Simulation summary

Ti₁₀Sn₇ (11-20) (P-31m), 8.1 Å film by r2SCAN meta-GGA -> work function 4.10 eV
V₂Pd (100) (P4/nmm), 7.4 Å film by DFT (PBEsol) -> work function 4.11 eV